Computed values

Q: What does LAK + Boltzmann transport with a constant relaxation time give for As1 Mg1 Pt5 in P4/mmm, no. 123 (cell and coordinates from the r²SCAN meta-GGA) (remark: the same calculation in r2SCAN missed its lab check on Hall coefficients for a constant mean free path)?
A: The ordinary weak-field Hall coefficient at 295 K (negative if electron-like) (field along a) is 4.09 ×10⁻¹⁰ m³/C, the ordinary weak-field Hall coefficient at 295 K (negative if electron-like) (field along c) is 1.79 ×10⁻¹⁰ m³/C and the ordinary weak-field Hall coefficient at 295 K (negative if electron-like) (averaged over directions) is 3.32 ×10⁻¹⁰ m³/C.